DFT results

| compound | case | functional | remark | result |
|---|---|---|---|---|
| reaction MoH2(NH3)Cp2* → MoH(NH3)Cp2* + H* on Mo/N-terminated β-Mo2N(001) | - | harmonic transition-state theory on RPBE//rev-vdW-DF2 | an adsorbate's ring lies on the surface, and has nearly left its metal; the barrier may be far too high, as the path may not begin at the reactant's lowest pose | log10 kf(200 °C) in s⁻¹ 7.6; log10 kf(300 °C) in s⁻¹ 8.8; log10 kf(400 °C) in s⁻¹ 9.6; log10 of the reverse rate coefficient in s⁻¹ per surface site at 300 °C, for unit coverages of the reacting species 9.3 |
| CH3CH(CH3)OH* → CH3CH(CH3)O* + H* on Rh(111) precovered with 9.9 F/nm² | lateral cell area: 1.01 nm² | harmonic transition-state theory on r²SCAN+rVV10//rev-vdW-DF2 | the same calculation in rev-vdW-DF2 missed its lab check on clean surfaces' barriers; the slab's lower magnetic state isn't used; may be too fast, as any rise to the separated fragments isn't counted | log10 kf(200 °C) in s⁻¹ -4.4; log10 kf(300 °C) in s⁻¹ -1.1; log10 kf(400 °C) in s⁻¹ 1.2 |
| dissociation of adsorbed BH2OC(CF3)(CHC(CF3)(O)) into adsorbed BHOC(CF3)(CHC(CF3)(O)) and an adsorbed H atom on the (211) surface of Ir | - | harmonic transition-state theory on rev-vdW-DF2 | this method missed its lab check on barriers; a bond is so stretched that an adsorbate may be little more than its pieces; a lower, chelated state may have been missed; the barrier may be far too high, as the path may not begin at the reactant's lowest pose | log10 kf(200 °C) in s⁻¹ 10.0; log10 kf(300 °C) in s⁻¹ 10.4; log10 kf(400 °C) in s⁻¹ 10.7 |
| bond scission of adsorbed Mo(CH2CHCHCH2)3 that gives Mo(CH2CHCHCH2)2(CH2CHCCH2)* and H* on molybdenum (110) | - | harmonic transition-state theory on rev-vdW-DF2 | this method missed its lab check on barriers; the barrier may be far too high, as the path may not begin at the reactant's lowest pose | log10 kf(200 °C) in s⁻¹ 5.5; log10 kf(300 °C) in s⁻¹ 7.1; log10 kf(400 °C) in s⁻¹ 8.1 |
| H2* → 2 H* over amidinate-covered Ru(0001) at a Me-amd density of 1.9 nm⁻² | 1.59 nm² cell, Me-amd: N,N'-dimethylacetamidinate | harmonic transition-state theory on RPBE//rev-vdW-DF2 | - | log10 kf(200 °C) in s⁻¹ 13.0; log10 kf(300 °C) in s⁻¹ 13.1; log10 kf(400 °C) in s⁻¹ 13.1; log10 of the reverse rate coefficient in s⁻¹ per surface site at 300 °C, for unit coverages of the reacting species 4.6; log10 of the reactive uptake coefficient at 300 °C, excluding site blocking by the layer -0.3 |
| reaction Hf(CH3OH)(MeCp)2(NH2)* → Hf(MeCp)2(NH2)* + CH3OH* on Hf/N-terminated HfN(100) | - | harmonic transition-state theory on RPBE//rev-vdW-DF2 | - | log10 kf(200 °C) in s⁻¹ 8.4; log10 kf(300 °C) in s⁻¹ 9.2; log10 kf(400 °C) in s⁻¹ 9.8; log10 of the reverse rate coefficient in s⁻¹ per surface site at 300 °C, for unit coverages of the reacting species 4.3 |
| surface reaction TiBr4* + SiI3* → TiBr3* + SiBrI3* on the Si-terminated TiSi(210) surface (axes b < c < a) | - | harmonic transition-state theory on r²SCAN+rVV10//rev-vdW-DF2 | the same calculation in rev-vdW-DF2 missed its lab check on barriers; an adsorbate has partly split; close to its periodic image, so may depend on the cell's size | log10(kf/s⁻¹) at 200 °C, per site at unit coverages 1.8; log10(kf/s⁻¹) at 300 °C, per site at unit coverages 3.7; log10(kf/s⁻¹) at 400 °C, per site at unit coverages 5.0; log10 of the reverse rate coefficient in s⁻¹ per surface site at 300 °C, for unit coverages of the reacting species 5.9 |
| bond-breaking step that turns adsorbed SiFI2 into adsorbed SiFI plus iodine adatom on Si/Ti-terminated Ti5Si3(0001) | - | harmonic transition-state theory on r²SCAN+rVV10//rev-vdW-DF2 | the same calculation in rev-vdW-DF2 missed its lab check on barriers; run without spin, with rev-vdW-DF2's change with spin added; the program warned about an electronic state; the barrier may be far too high, as the path may not begin at the reactant's lowest pose | log10 kf(200 °C) in s⁻¹ 5.4; log10 kf(300 °C) in s⁻¹ 6.6; log10 kf(400 °C) in s⁻¹ 7.5; log10 of the reverse rate coefficient in s⁻¹ per surface site at 300 °C, for unit coverages of the reacting species -6.0 |